First-principles data

Crystal; Symmetry; System; Functional; Defect formation energy [eV]
CdZn3Te4; P-43m; neutral Te vacancy, Te-rich; r²SCAN+rVV10; 3.05
Te3SeO8; P-1; neutral O vacancy, O-rich; r²SCAN+rVV10; 2.31